h-BN [P63/mmc], -0.75% uniaxial strain along [1-100] by LDA (remark: doubtful) -> hole mass (harmonic mean over directions) 1.101 m_e
CuLiHBr [#156] by PBEsol (remark: doubtful) -> hole mass (harmonic mean over directions) 0.716 m_e
ordered NaTa0.5Nb0.5O3 [#146], ε_biax = +1.5% in the (0001) plane, all other strains zero by PBE (remark: doubtful) -> hole mass (harmonic mean over directions) 2.855 m_e
ordered Mg0.25Cd0.25Zn0.5S [#156], (0001)-plane biaxial strain: -1.5% by PBEsol -> hole mass (harmonic mean over directions) 0.520 m_e, energy relative to the unstrained cell 3.641 meV/atom, mean in-plane stress, positive in tension -1.833 GPa
ZrSiO4 [#141], ε_biax = +1.5% in the (100) plane, all other strains zero by r²SCAN -> hole mass (harmonic mean over directions) 2.368 m_e, energy relative to the unstrained cell 8.344 meV/atom, mean in-plane stress, positive in tension 8.354 GPa
AgSc2KS4 [#10] by PBEsol -> hole mass (harmonic mean over directions) 0.439 m_e
Sn2LaRbO6 [#123] by r²SCAN+D3(BJ) (remark: doubtful) -> hole mass (harmonic mean over directions) 1.882 m_e
CaSrTi2O6 [Pmm2] by PBE+U (remark: doubtful) -> hole mass (harmonic mean over directions) 1.168 m_e
ZnCd2Te3 [#119], -1% uniaxial strain parallel to [001] by PBEsol -> hole mass (harmonic mean over directions) 0.155 m_e, energy relative to the unstrained cell 0.324 meV/atom, uniaxial stress, positive in tension -0.282 GPa
Sr3In3Si2TaO14 [#150] by PBE -> hole mass (harmonic mean over directions) 3.485 m_e
Al2Mg3N4 [#15], (100)-plane biaxial strain: +1% by LDA (remark: doubtful) -> hole mass (harmonic mean over directions) 0.744 m_e
HfZnO3 [#8] by PBE -> hole mass (harmonic mean over directions) 1.152 m_e